First-principles data

GeS₂ (P4₂/nmc, No. 137), Bi_Ge, 1 in every 8 substituted by HSE06+D3(BJ) => ΔE_sub 2.1 eV
YInSe3 (R3c), neutral Y vacancy, 30-atom cell, from the pure elements by PET-OMat-S+D3(BJ) (machine-learned potential) => formation enthalpy 6.0 eV
Ni₅GeS₂ (I4/mmm, No. 139) by r²SCAN+rVV10 => ΔEf -0.4 eV per atom
CaPtGa₆ (P4/mmm, No. 123), Pd_Pt, 1 in every 4 substituted by rev-vdW-DF2 => electronic DOS in a window of about ±0.4 eV centered on the Fermi energy 0.293 states/eV per atom
Mn₂Fe (110) (C2/m, No. 12), slab thickness = 11.7 Å by DFT (PBEsol) (remark: doubtful) => work function Φ 4.2 eV
RbCrSe₂ (112̄0) (P3̄m1, No. 164), slab thickness = 3.8 Å by r2SCAN meta-GGA => largest local magnetic moment (spin contribution) 3.195 μB
CdS (112̄0) (R3m, No. 160), slab thickness = 6.2 Å by r²SCAN+D3(BJ) => surface formation energy 0.6 J m-2
ordered Li₂S₀.₅Se₀.₅ (101) (P4/mmm, No. 123), slab thickness = 16.7 Å by DFT (PBEsol) => mean nearest-neighbour distance 2.487 Å, slab thickness d between the centres of the outermost atoms 14.88 Å, minimum interatomic distance 2.416 Å
Bi₂Se₂ClI (P3m1, No. 156), Ti_Bi (6-fold site), 1 in every 8 substituted by DD-r²SCANH (remark: doubtful) => calculated largest Eg near the Fermi energy 1.676 eV
MgCrF6 (P312), (11-20) surface, 4.8 Å film by HSE06 hybrid DFT => calculated energy band gap 3.3 eV
Ga₃Al₄P₄As₃ (R3m, No. 160), Sb_P (site 2 of 4), 1 in every 12 substituted by r2SCAN meta-GGA => lattice parameter a 3.949 Å, c 67.75 Å, mean dopant-site bond length (CN = 4) 2.592 Å, volume change per atom 1.687 %
Ti₃AlC (R3̄m, No. 166), Cd_Ti, 1 in every 21 substituted by DFT (PBEsol) => electronic DOS in a window of about ±0.4 eV centered on the Fermi energy 0.663 states/eV per atom
FeCoNi2Pt4 (I4/mmm) by DFT (PBEsol) => V/N 13 A^3/atom
Pd₂P (Fm3̄m, No. 225) by DFT (PBEsol) => ΔEf -0.5 eV per atom
Tl₂ReCl₆ (111) (Fm3̄m, No. 225), slab thickness = 16.9 Å by BLYP (remark: not the ground state) => electron affinity (EA) 4.5 eV
Ca3Ir4Sn4 (I-43m), (100) surface, 8.0 Å film by HSEsol (remark: doubtful: it includes the strain energy of another functional's geometry) => surface formation energy 1.5 J m-2